DFT results

Crystal, Space group, System, Theory, Remark, Formation energy from the elements [eV atom⁻¹]
BiSbSeTe2, R-3m, "sheet, 1 layer", MACE-MPA-0+D3(BJ) (machine-learned potential), -, -0.18
Ba₂Ag₂Zn₄GaPb, C2, -, MS1, doubtful: it includes the strain energy of another functional's geometry, -0.29
Mg2Cd2HgTe5, Imm2, -, r²SCAN-L, doubtful: it includes the strain energy of another functional's geometry, -0.63
Ca₂MgPt₂, Immm, -, r²SCAN, -, -0.94
CoNi₂InSb, P6̄m2, -, SCAN+rVV10, doubtful: it includes the strain energy of another functional's geometry, -0.01
Ta3Nb4Mn, P4/mmm, -, r²SCAN, "doubtful: a missing or small moment may come from starting with too little spin, or none", 0.04
GaAl₂B₂P₂N₃, Cm, -, GGA-PBEsol, -, -0.48
Sc₃ZnS, Cmcm, -, r²SCAN, -, -1.04
Co₆Pd, R3̄m, -, GGA-PBEsol, -, 0.08
MgAgInSe3, Cm, -, GGA-PBEsol, -, -0.64
WMo2O6, P42/mnm, -, HSE, doubtful: it includes the strain energy of another functional's geometry, -1.80
TaWNb₂Si₄P₄, I4mm, -, rVV10, doubtful: it includes the strain energy of another functional's geometry, -0.44
FrLiAg₂S₂, C2/m, -, HSE, -, -0.73
AtCl₃, Cmc2₁, -, PET-MAD-S 1.6+D3(BJ) (machine-learned potential), -, -0.46
CoPt₂Ni₂Si₄, P3m1, -, GGA-PBEsol, -, -0.38
Rb₂LiCdF₆, Fm3̄m, -, r²SCAN, -, -2.59
Sc₂Pd₃Sn₂, R3m, -, SOGGA, doubtful: it includes the strain energy of another functional's geometry, -0.90
K₃LaF₆, C2/m, -, HSE, -, -3.40
InAlBP₃, Imm2, -, LDA, doubtful: it includes the strain energy of another functional's geometry, -0.14
CsRbHg2, P-1, -, HSE, -, -0.21
Zr₃Ti₂TaN₆, C2/m, -, r²SCAN, -, -1.77
Ba₅SrZrO₈, Immm, -, r²SCAN, doubtful: two programs disagree under PBEsol, -3.06
HfFeGe, P4/nmm, -, r²SCAN, -, -0.39
Fe5CoAu2N2, I4/mmm, -, GGA-PBEsol, -, -0.15
PdZrWSe6, Cm, "sheet, 1 layer", rev-vdW-DF2, doubtful: it includes the strain energy of another functional's geometry, -0.53
VFeP, Pnma, -, r²SCAN, -, -0.71
Rh₃Pt₁₂Cu, P4/mmm, -, PET-OMat-S (machine-learned potential), -, -0.04
La₄HfAs₅, I4, -, r²SCAN, -, -1.65
Pb₄SSeTe₂, C2/m, -, r²SCAN, -, -0.58
Li₂SOH₂, Pmn2₁, -, AM05, doubtful: it relaxed to a cell whose proportions differ from the given one's by over 8%, -1.16
CdZnSSe, Pmn2₁, -, PET-OMat-S (machine-learned potential), -, -0.69
Ta₅Se₂, I4/mmm, -, r²SCAN+D3(BJ), -, -0.46